First-principles data

BaAgSbSe3 (P21/m), (010) surface, 6.3 Å film
functional: optB88-vdW
EA: 3.7 eV

Bi5SbSe3Te6, neutral antisite Se on the Te sublattice (SeTe) (site 4 of 6) in a sheet, 30-atom simulation cell
functional: HISS+SOC
remark: doubtful
EA: 5.4 eV

RbK2I3 (P-3m1, no. 164), (10-10) surface, 13.1 Å thick
functional: WC
EA: 1.6 eV

CsTlZn2Sb2 (P-3m1), (11-20) surface, 9.0 Å film
functional: LDA
EA: 2.9 eV

PbSnSTe (P21/m, no. 11), (010) surface, 8.6 Å thick
functional: HSE12
EA: 3.3 eV

AgBSe2, sheet
functional: PBEsol
EA: 4.2 eV

HfSn2S2Se4, sheet
functional: LDA
EA: 5.8 eV

V2Ti2O7 (P-1), (010) surface, 10.0 Å film
functional: r2SCAN+rVV10
EA: 5.2 eV

CsY2TlSe4 (P-6m2, no. 187), (11-20) surface, 8.3 Å thick
functional: HSEsol
EA: 2.1 eV

Mn2CoO6 (P-31m), sheet, 2 layers
functional: r2SCAN+D3(BJ)
EA: 7.6 eV

InAl2P2As (I-4m2), (100) surface, 8.0 Å film
functional: PBEsol
EA: 4.3 eV

RbCl2 (I4/mmm, no. 139), (100) surface, 9.0 Å thick
functional: r²SCAN
EA: 4.3 eV

CdZn3S2Se2 (Cm, no. 8), (010) surface, 5.9 Å thick
functional: PBEsol
EA: 3.8 eV

Ag3PTe4 (Pmn21, no. 31), (100) surface, 13.0 Å thick
functional: HSE06
EA: 3.6 eV

Ca2Cu2AsSb (P-6m2, no. 187), (11-20) surface, 6.4 Å thick
functional: HSE06
EA: 3.5 eV

Rb2NaP (P63/mmc, no. 194), (10-10) surface, 4.6 Å thick
functional: HSE06
EA: 1.5 eV

HfTiSnS6, neutral Ti vacancy in a sheet, 36-atom cell
functional: PBEsol
EA: 5.7 eV

MgCdZnS3 (Imm2), (010) surface, 7.9 Å film
functional: LDA+U
EA: 4.2 eV

InGaNSb (Pmn21, no. 31), (100) surface, 9.6 Å thick
functional: HISS
remark: doubtful: this k-mesh is coarse for a metal
EA: 4.0 eV

Cd3Zn2S3Se2 (Imm2, no. 44), (100) surface, 8.1 Å thick
functional: HISS
EA: 3.7 eV

TlSbO4 (Cmmm), (010) surface, 10.8 Å film
functional: AM05
EA: 6.9 eV

CsCu2Cl2I (P21/m), (100) surface, 7.1 Å film
functional: r²SCAN
EA: 1.9 eV

SnGeBi4Te8 (P2/m, no. 10), atomically thin sheet, N = 2 layers
functional: HSEsol
EA: 4.3 eV

Ca5ZnO6 (C2/m, no. 12), (010) surface, 14.9 Å thick
functional: HISS
EA: 1.0 eV

Ga6Te2Se3S (Cm, no. 8), atomically thin sheet, 1L
functional: rev-vdW-DF2
remark: doubtful
EA: 4.1 eV

KSnH (Ama2), (100) surface, 7.0 Å film
functional: sX-LDA
EA: 1.8 eV

Ba2Se3 (I41md, no. 109), (110) surface, 6.4 Å thick
functional: HISS+SOC
EA: 2.5 eV

Cd2Zn2S3Se (R3m, no. 160), (11-20) surface, 4.0 Å thick
functional: PBEsol
EA: 3.7 eV

Sn3S4Se2, atomically thin sheet
functional: PBEsol
EA: 5.2 eV

LiC2HO2 (P-1, no. 2), (010) surface, 9.4 Å thick
functional: HSE12
EA: 2.5 eV

CaBiO2I (I4mm), (100) surface, 4.0 Å film
functional: HISS+SOC
EA: 3.1 eV

Li2TiN2 (P-3m1), (11-20) surface, 6.1 Å film
functional: PBEsol
EA: 2.1 eV